Calculated properties

Calculations on trimagnesium diphosphide (P3̄m1) with PET-MAD-S 1.6 (machine-learned potential) yield an elastic modulus C44 of 35.13 GPa, a ν (Hill average) of 0.276, a polycrystalline P-wave velocity of 6.973 km s⁻¹, a S-wave velocity of the polycrystalline material of 3.882 km s⁻¹ and a Debye temperature ΘD from the average sound velocity of 479.0 K. Calculations on Mo₄S₂Se₃Te₃ (Pm) (+1.5% axial strain in the [100] direction) with DFT-LDA yield a mean density of states in a window of roughly ±0.4 eV centred on EF of 0.392 states/eV per atom. Calculations on Pd₆GeSi₂ (P6̄2m) (+0.5% axial strain in the [112̄0] direction) with r2SCAN meta-GGA yield a mean density of states in a window of roughly ±0.2 eV centred on EF of 0.224 states/eV per atom, a strain energy per atom of 0.093 meV per atom and a uniaxial stress (tension positive) of 0.353 GPa. Calculations on Al2AsSb (P3m1) (-2% biaxial strain in the (0001) plane) with PET-OMat-S (machine-learned potential) yield a lowest Γ-point phonon frequency excluding acoustic modes (imaginary reported as negative) of 54.51 1/cm.